Calculated properties

Formula & Case & Functional & Remark & ΔΔE_ads vs. clean surface (positive = weaker binding) [eV] \\
\hline
NH₂ adsorbed on Ru(0001) precovered with 1.3 hfac per nm² & 1.59 nm² cell, hfac: hexafluoroacetylacetonate & RPBE//rev-vdW-DF2 & the same calculation in rev-vdW-DF2 missed its lab check on clean surfaces; the clean surface's cell may differ in width & 0.05 \\